Calculated properties

Task: estimate the DFT (r2SCAN) result for Au-197 Moessbauer spectrometry of Zn₂AuHf (space group F-43m, #216).
Answer: quadrupole splitting (QS) at the Au site 0.00 mm/s

Q: What does r2SCAN+rVV10 give for C₁₀H₆O₄N₄ (space group Fmmm, #69)?
A: The K/G is 1.94, the compressional wave velocity is 5.54 km s⁻¹, the sound velocity vT (shear mode) is 3.06 km s⁻¹, the average elastic wave velocity vm is 3.41 km s⁻¹, the Debye temperature is 483 K and the minimum phonon thermal conductivity is 1.5 W/(m·K).

Q: What does DFT (r2SCAN) give for YbClF (space group P4/nmm, #129)?
A: The electron density-of-states effective mass is 0.63 m₀, the Nc at 300 K is 1.3e+19 per cm³, the CB1–CB2 separation is 0.33 eV and the splitting of the top two valence bands is 0.00 eV.

Q: What does DFT (r2SCAN) give for AlZn₂Au₂ (space group Cmc2₁, #36)?
A: The imaginary part of the interband dielectric function at 3 eV is 15 and the imaginary part of the interband dielectric function at 5 eV is 4.1.